{"compound": "TlCl", "space_group": "Fm-3m", "system": "(001) surface, 13.1 Å film", "method": "PBE0@PBE", "calculated Eg [eV]": 4.6, "experiment": "bulk TlCl (cubic, Pm-3m): band gap 3.2 eV"}
{"compound": "AlTaO₄", "space_group": "C2/m", "system": "(001) surface, 18.6 Å film", "method": "PBE0@PBE", "calculated Eg [eV]": 6.4}
{"compound": "CsKTe₃", "space_group": "Cmc2₁", "system": "(110) surface, 20.8 Å film", "method": "PBE+D3", "calculated Eg [eV]": 0.6}
{"compound": "Bi3SbTe6", "space_group": "Cm", "method": "HSE06", "calculated Eg [eV]": 0.4}
{"compound": "KAuS", "space_group": "Cmcm", "system": "(100) surface, 6.3 Å film", "method": "HSE06@PBE", "calculated Eg [eV]": 3.1}
{"compound": "FeB-type LaSi", "space_group": "Pnma", "system": "(001) surface, 5.9 Å film", "method": "PBE+D3", "calculated Eg [eV]": 0.0, "experiment": "bulk LaSi (Pnma): band gap 0 eV (metallic, no gap)"}
{"compound": "Li₃Zn₂SbO₆", "space_group": "C2/m", "system": "(010) surface, 13.7 Å film", "method": "PBE", "calculated Eg [eV]": 2.3}
{"compound": "Janus PtSSe", "space_group": "P3m1", "system": "sheet, 1 layer", "method": "optB88-vdW", "calculated Eg [eV]": 1.6}
{"compound": "HgZnSe₂", "space_group": "P3m1", "system": "(112̄0) surface, 4.1 Å film", "method": "RPBE", "calculated Eg [eV]": 2.2}
{"compound": "GeSb₂Te₄", "space_group": "R3m", "system": "atomically thin sheet, 1 layer", "method": "rev-vdW-DF2", "calculated Eg [eV]": 0.4}
{"compound": "Cs₁₂BiSb₃", "space_group": "Pm3̄m", "method": "LAK", "calculated Eg [eV]": 0.9}
{"compound": "SnBi", "space_group": "Cmce", "system": "(001) surface, 13.0 Å film", "method": "PBEsol", "calculated Eg [eV]": 0.0}